Calculated properties

| compound | symmetry | theory | volume [Å³ per atom] |
|---|---|---|---|
| monoclinic ordered Rb$_{0.5}$K$_{1.5}$CdPb | Pm | r2SCAN meta-GGA | 39.9 |